Fe5ZnAl2 [I4/mmm] / r²SCAN / unscreened Drude plasma energy 4.82 eV / lowest plasmon excitation energy 17.34 eV / localised surface plasmon Q factor (−ε_1/ε_2) for 633 nm light 0.30 / solar absorptivity of the opaque material 38 % / light transmittance τ_v of a 10 nm layer 30 % / spectral extent of optical hyperbolicity 0.00 eV
Ti2Pt3Si4 [Cmce] / r²SCAN / plasma frequency 2.45 eV / rms Fermi velocity ⟨v_F²⟩^(1/2) 2.67 ×10⁵ m/s / ρ_0 × λ 26.3 ×10⁻¹⁶ Ω m² / plasma frequency along the direction where it is lowest 1.79 eV / Drude plasma energy (maximum over directions) 3.03 eV / resistivity–mean free path product along the best axis 20.3 ×10⁻¹⁶ Ω m²
orthorhombic FeGeOS [Pca21, #29] / r²SCAN / 3d orbital population per Fe atom (occupied states) 6.3 / iron 3d band centre (filled states only, valence band top at zero) -3.14 eV / 4s orbital population per Ge atom (occupied states) 1.6 / germanium 4s band centre (filled states only, valence band top at zero) -6.29 eV / 4p orbital population per Ge atom (occupied states) 1.4 / germanium 4p band centre (filled states only, valence band top at zero) -4.19 eV
hexagonal Pd5Y3 [P-62m, #189] / r²SCAN / colour parameter L* 75 / CIE 1976 a* coordinate 1 / b* value 0.00 / colour coordinate C* (CIELAB) 1
tetragonal Ba2CuPd4Sn3 [P-4m2, #115] / r²SCAN / first-neighbor distance r(Pd–Cu) 2.68 Å / first-neighbor distance r(Pd–Sn) 2.68 Å / first-neighbor distance r(Ba–Cu) 3.52 Å
SrCa2Ga2 [P4/mbm] / r²SCAN / Ga–Ga nearest-neighbor distance 2.61 Å / first-neighbor distance r(Ca–Ga) 3.24 Å / first-neighbor distance r(Sr–Ga) 3.38 Å
Ge2Ta2O8(SO4) [Cc] / r²SCAN / 4s orbital population per Ge atom (occupied states) 0.5 / germanium 4s band centre (filled states only, valence band top at zero) -7.34 eV / 4p orbital population per Ge atom (occupied states) 0.9 / germanium 4p band centre (filled states only, valence band top at zero) -4.05 eV / 5d orbital population per Ta atom (occupied states) 2.4 / tantalum 5d band centre (filled states only, valence band top at zero) -3.79 eV
orthorhombic B6RuZr2 [Pbam, #55] / r²SCAN / average interband ε₂ between 800 and 2500 nm 42
monoclinic CaSn2Zn2 [C2/m, #12] / r²SCAN / K_0 55 GPa
rhombohedral Hf2PtV3 [R-3m, #166] / r²SCAN / V–V nearest-neighbor distance 2.54 Å / first-neighbor distance r(V–Pt) 2.63 Å / first-neighbor distance r(Hf–Pt) 2.98 Å
monoclinic C4Hf2NbTi [P2/m, #10] / r²SCAN / first-neighbor distance r(Ti–C) 2.23 Å / first-neighbor distance r(Nb–C) 2.24 Å / first-neighbor distance r(Hf–C) 2.29 Å
Ni2PdZn3 [P4/mmm] / r²SCAN / ⟨q_Bader⟩(Ni) -0.24 e / ⟨q_Bader⟩(Pd) -0.44 e / ⟨q_Bader⟩(Zn) 0.31 e
trigonal CBTS [P3121, #152] / r2SCAN shifted to the HSE06 gap / computed excess of the optical onset over the energy gap 0.03 eV / energy at which direct absorption first reaches 10 per micrometre 2.51 eV / α at 589 nm (direct transitions only) 5.8 per μm / ideal solar cell efficiency for a 0.5 μm thick absorber with direct absorption only 28.7 %
monoclinic F8In2Zn3 [C2/m, #12] / r2SCAN+rVV10 / ⟨q_Bader⟩(Zn) 1.50 e / ⟨q_Bader⟩(In) 0.90 e / ⟨q_Bader⟩(F) -0.79 e
rhombohedral Be2F8PbRb2 [R-3m, #166] / r²SCAN / conduction-band effective mass 1.60 m_0
hexagonal Ba6Nd2O17Ti4 [P63/mmc, #194] / r²SCAN / energy separation ΔE to the next valence band 0.00 eV
monoclinic Br5CaCdRb [C2/c, #15] / r2SCAN+SOC / energy separation of the spin-split valence bands 0.00 meV / α (VB spin splitting) 0.00 eV Å / spin splitting Δ_CB 0.00 meV / linear spin-splitting coefficient of the conduction band 0.00 eV Å
orthorhombic Ag3F7Te [Cmc21, #36] / r²SCAN / r2SCAN E_g w/o SOC 2.47 eV
monoclinic Mg5Rh [C2/m, #12] / r²SCAN / partial DOS of Rh 4d states at E_F per eV and Rh atom 0.36
La2Ru2CP2 [C2/m] / r²SCAN / average interband ε₂ between 800 and 2500 nm 24
tetragonal La2Ni4P3Sb [P-4m2, #115] / r²SCAN (remark: metallic, and in good metals electrons carry most of the heat) / B/G 2.34 / v_l 5.29 km s⁻¹ / transverse elastic wave velocity v_t 2.76 km s⁻¹ / mean sound velocity v_m 3.09 km s⁻¹ / Debye temperature 361 K / minimum lattice contribution to the thermal conductivity 0.93 W/(m K)
triclinic C11H11NO6 [P-1, #2] / r2SCAN+rVV10 shifted to the HSE06 gap / energy at which direct absorption first reaches 1 per micrometre 3.90 eV / computed excess of the optical onset over the energy gap 0.01 eV / energy at which direct absorption first reaches 10 per micrometre 4.00 eV / α at 589 nm (direct transitions only) 0.00 per μm / ideal solar cell efficiency for a 0.5 μm thick absorber with direct absorption only 0.1 %
trigonal O8P2RbU [P-3m1, #164] / r2SCAN+U / computed band gap 2.63 eV
tetragonal Ni2RuTi3 [P4/mmm, #123] / r²SCAN / λ at the reflectance dip 610 nm / dip reflectance 43 %